Computed values

Within r²SCAN, Mg3In4Al (space group I4/mmm) is found to have a NN In–Al separation of 3.11 Å and a NN Mg–In separation of 3.11 Å. Na2SrPaF8 (space group I-4m2) was studied in r²SCAN, where its NN Pa–F separation equals 2.31 Å, its NN Na–F separation equals 2.46 Å and its NN Sr–F separation equals 2.47 Å. Within r²SCAN, SnHf (space group P213) is found to have a NN Hf–Sn separation of 2.93 Å. PuCa5N4 (space group C2/m) was studied in r²SCAN, where its NN Pu–N separation equals 2.37 Å and its NN Ca–N separation equals 2.38 Å. Within r2SCAN+rVV10, PmSCl (space group P21/c) is found to have a NN Pm–S separation of 2.78 Å and a NN Pm–Cl separation of 2.86 Å. Al9Mn3Sr (space group C2/m) was studied in r²SCAN, where its NN Mn–Al separation equals 2.58 Å and its NN Sr–Al separation equals 3.19 Å. Within r²SCAN, PtCa2GeSi2 (space group Fmmm) is found to have a NN Pt–Si separation of 2.33 Å, a NN Ge–Si separation of 2.40 Å, a NN Ca–Si separation of 3.16 Å and a NN Ca–Ge separation of 3.22 Å. Within r²SCAN, Sr3La2UN6 (space group C2/m) is found to have a NN U–N separation of 2.25 Å, a NN La–N separation of 2.59 Å and a NN Sr–N separation of 2.64 Å. Within r²SCAN, Tm3Ru4Ge13 (space group Pm-3n) is found to have a NN Ru–Ge separation of 2.46 Å, a dNN(Ge–Ge) of 2.61 Å and a NN Tm–Ge separation of 3.15 Å. C12H14CaN2O8 (space group C2/m) was studied in r2SCAN+rVV10, where its NN O–H separation equals 0.97 Å, its NN N–H separation equals 1.02 Å, its NN C–H separation equals 1.08 Å, its NN C–O separation equals 1.25 Å, its dNN(C–C) equals 1.39 Å and its NN Ca–O separation equals 2.36 Å. In3S4 (space group Fd-3m) was studied in r²SCAN, where its NN In–S separation equals 2.55 Å. Yb2Pd(BO3)2 (space group P-1) was studied in r²SCAN, where its NN B–O separation equals 1.37 Å, its NN Pd–O separation equals 2.19 Å and its NN Yb–O separation equals 2.29 Å. Within r²SCAN, PtFe4Mo (space group F-43m) is found to have a dNN(Fe–Fe) of 2.37 Å, a NN Mo–Fe separation of 2.79 Å and a NN Fe–Pt separation of 2.80 Å. AlPtRuSc (space group F-43m) was studied in r²SCAN, where its NN Ru–Al separation equals 2.70 Å, its NN Sc–Pt separation equals 2.70 Å and its NN Sc–Ru separation equals 2.70 Å. Zn3Ag2Ca2 (space group C2/m) was studied in r²SCAN, where its dNN(Zn–Zn) equals 2.59 Å, its NN Ag–Zn separation equals 2.72 Å and its NN Ca–Ag separation equals 2.99 Å. Within r2SCAN+U, UInLiBr6 (space group P-31c) is found to have a NN Li–Br separation of 2.78 Å, a NN U–Br separation of 2.80 Å and a NN In–Br separation of 3.27 Å. Pa4SrO10 (space group I4/mmm) was studied in r²SCAN, where its NN Pa–O separation equals 2.21 Å and its NN Sr–O separation equals 2.53 Å. Pd2Mg5Sc4 (space group P2/m) was studied in r²SCAN, where its NN Sc–Pd separation equals 2.68 Å, its NN Mg–Pd separation equals 2.83 Å and its dNN(Mg–Mg) equals 2.91 Å. Within r²SCAN, KDP-type NH6AsO4 is found to have a NN N–H separation of 1.03 Å, a NN H–O separation of 1.20 Å and a NN As–O separation of 1.69 Å. Ni4Si (space group I4/m) was studied in r²SCAN, where its NN Ni–Si separation equals 2.41 Å. PdCo5 (space group C2/m) was studied in r²SCAN, where its dNN(Co–Co) equals 2.45 Å and its NN Co–Pd separation equals 2.56 Å. Ba4Ge2O (space group P21/m) was studied in r²SCAN, where its NN Ba–O separation equals 2.43 Å and its dNN(Ge–Ge) equals 2.68 Å. C24H20I2N4O10 (space group P-1) was studied in r2SCAN+rVV10, where its NN H–N separation equals 1.01 Å, its NN H–O separation equals 1.04 Å, its NN C–H separation equals 1.08 Å, its NN C–O separation equals 1.22 Å, its NN O–N separation equals 1.23 Å and its dNN(C–C) equals 1.34 Å. Within r²SCAN, Sc4NSe3 (space group Cmmm) is found to have a NN Sc–N separation of 2.24 Å and a NN Sc–Se separation of 2.65 Å. TaNbMo (space group I4mm) was studied in r²SCAN, where its NN Nb–Mo separation equals 2.77 Å and its NN Ta–Mo separation equals 2.77 Å. Within r²SCAN, ZnAu2Ni (space group P4/mmm) is found to have a NN Au–Zn separation of 2.72 Å and a NN Ni–Au separation of 2.72 Å. Within r²SCAN, Ba3H5Cl (space group Cmcm) is found to have a NN Ba–H separation of 2.58 Å, a dNN(H–H) of 2.82 Å and a NN Ba–Cl separation of 3.29 Å. Within r²SCAN, La2PbCaO6 (space group R3) is found to have a NN Pb–O separation of 2.16 Å, a NN Ca–O separation of 2.28 Å and a NN La–O separation of 2.36 Å. Within r²SCAN, Al8Au4SrSi (space group I4/mmm) is found to have a NN Au–Si separation of 2.54 Å, a NN Au–Al separation of 2.59 Å and a NN Sr–Au separation of 3.28 Å. Within r2SCAN+rVV10, C12H12AuClF6N3P (space group P-1) is found to have a NN H–C separation of 1.08 Å, a NN N–C separation of 1.34 Å, a NN P–F separation of 1.61 Å, a NN N–Au separation of 1.98 Å and a NN Au–Cl separation of 2.35 Å. Within r2SCAN+rVV10, Mn3TlS6 (space group P-3m1) is found to have a NN Mn–S separation of 2.35 Å and a NN Tl–S separation of 3.32 Å. Within r2SCAN+U+rVV10, ordered Rb0.5Na0.5CoCl3 (space group C2/c) is found to have a NN Co–Cl separation of 2.25 Å, a NN Na–Cl separation of 2.72 Å and a NN Rb–Cl separation of 3.34 Å.